Computed values

[PBEsol] Nb2O10Sr2TiTl2 (I4/mmm, no. 139): ρ_calc = 6.84 g/cm^3, energy relative to the most stable decomposition products = 2 meV atom⁻¹
[r2SCAN] Tl12Si5O16 (I-43m): magnetic moment = 0.00 μ_B/atom
[r2SCAN+rVV10, against HSE06's band edges] CF2 (Pnma, no. 62), hydrogen at an interstitial site: donor ionization energy ΔED from the conduction band edge = 5.45 eV, defect acceptor level above the valence band edge = 4.27 eV, deepest defect energy level (above the VBM or below the CBM, whichever is closer) = 2.65 eV
[r2SCAN] Na3Ba24Ca46P47 (P31m): calculated fundamental gap including spin–orbit effects = 1.29 eV
[r2SCAN+rVV10] Cu4Na2Sc3Sn4 (R-3m, no. 166): K0 = 56 GPa
[r2SCAN+rVV10] Nb3O6Tl (R-3, no. 148): modulus of elasticity in shear = 41 GPa, elastic modulus (E) = 107 GPa
[r2SCAN] Al4C36Si33 (P3m1, no. 156): magnetic moment = 0.00 μ_B/atom
[r2SCAN] La2Te3O12 (P-3m1), element: O, face: (0 0 1): energy to create one oxygen vacancy on a crystal facet = 1.49 eV